Within finite-field PBEsol, those unreacted O-H bonds that were held in place (2 per cell) around the step O-H* + SiMe3(OMe) → O-SiMe2(OMe)* + CH4 on amorphous SiO₂ surface with 4.1 OH groups per nm² (cell covering 1.5 square nanometres) (remark: not checked against measurements; one small patch, and a learned potential made the glass; the product may have lower forms; each bond is taken as a local mode) is found to have a sum of the infrared intensities of their stretching vibrations after the step, for light polarized along the surface normal of 14 km/mol.